Computed values

[LAK on r²SCAN geometries] amorphous In-Ga oxide (In:Ga = 1:2), Ga atom (bonded to 5 O and 1 H; to 5 O without the defect; 2.10 Å from the defect) at an O vacancy with two H 3.5 and 4.1 Å away (charge 0; as two H on metals; the missing O was bonded to 1 In and 2 Ga; the metals nearest to the vacant site are Ga at 2.0 Å, In at 2.0 Å, Ga at 2.3 Å, In at 3.0 Å and In at 3.5 Å) (remark: such values missed their lab check; a learned potential made the glass): gallium-71 quadrupolar coupling C_Q = -21.6 MHz
[r2SCAN] amorphous Ga-Zn mixed oxide with a molar Ga-to-Zn ratio of 5:1, Ga atom (bonded to 5 O; to 6 O without the defect; 3.31 Å from the defect) at an O vacancy with one H 2.1 Å away (charge -1; as H on metal; the missing O was bonded to 3 Ga; the metals nearest to the vacant site are Ga at 1.5 Å, Ga at 1.6 Å, Ga at 2.1 Å, Ga at 3.2 Å and Zn at 3.3 Å) (remark: such values missed their lab check; a learned potential made the glass; metals trap two of the electrons): gallium-71 quadrupolar coupling C_Q = 26.5 MHz, η (EFG) = 0.36
[LAK on r²SCAN geometries] amorphous Ga-Zn mixed oxide with a molar Ga-to-Zn ratio of 2:1, Ga atom (bonded to 5 O; 3.90 Å from the defect) at an O vacancy holding two H (charge 0; as two H on metals; the missing O was bonded to 2 Ga and 1 Zn; nearest metals Ga at 1.7 Å, Ga at 1.9 Å, Zn at 2.0 Å, Zn at 3.0 Å and Ga at 3.1 Å) (remark: such values missed their lab check; a learned potential made the glass): gallium-71 quadrupolar coupling C_Q = -14.0 MHz
[LAK on r²SCAN geometries] amorphous In-Ga mixed oxide with a molar In-to-Ga ratio of 1:5, Ga atom (bonded to 4 O; 3.91 Å from the defect) at interstitial H (charge -1; as H on metal; nearest metals Ga at 1.5 Å, Ga at 2.6 Å, Ga at 2.7 Å, In at 2.8 Å and Ga at 3.1 Å) (remark: such values missed their lab check; a learned potential made the glass; usually not the lowest form at this charge; includes a lasting rearrangement of the glass): gallium-71 quadrupolar coupling C_Q = 31.5 MHz
[LAK on r²SCAN geometries] amorphous In-Ga-Zn-O (In:Ga:Zn = 1:4:1), Ga atom (bonded to 5 O; to 4 O without the defect; 3.58 Å from the defect) at an O vacancy (charge 0; the missing O was bonded to 1 In, 1 Ga and 1 Zn; nearest metals Ga at 1.5 Å, In at 1.6 Å, Zn at 2.2 Å, Ga at 3.3 Å and Ga at 3.6 Å) (remark: such values missed their lab check; a learned potential made the glass): gallium-71 quadrupolar coupling C_Q = -22.6 MHz
[HSE06 on r²SCAN geometries] amorphous-phase Ga₂O₃, Ga atom (bonded to 4 O; 3.32 Å from the defect) at an O vacancy holding one H (charge -1; as H on metal; the missing O was bonded to 3 Ga; nearest metals Ga at 1.5 Å, Ga at 1.7 Å, Ga at 2.0 Å, Ga at 3.1 Å and Ga at 3.3 Å) (remark: such values missed their lab check; a learned potential made the glass; metals trap two of the electrons): gallium-71 quadrupolar coupling C_Q = 15.4 MHz